First-principles data

According to DFT-r2SCAN, a v_P^{×} center (site 4 of 4) in InAl2P3 in R3 (48-atom cell, from the pure elements) has an energy of formation of 4.25 eV.

At the DFT-HSE06 level, the (100) surface of FePdNi in I4mm (5.2 Å film) (remark: doubtful: the result may have an error that comes from the set-up or the analysis) shows a maximum local spin moment of 3.435 μ_B.

According to DFT-r2SCAN, a v_B^{×} center (site 1 of 4) in InB4N4P in R3m (40-atom cell) has a density of states within about 0.4 eV of the Fermi energy of 0.140 states/eV per atom.

At the BEEF-vdW level, a H_i^{×} center in Ba2Au3Cu in Fmmm (36-atom cell, from the pure elements) (remark: doubtful: it includes the strain energy of another functional's geometry) shows an energy of formation of 0.15 eV.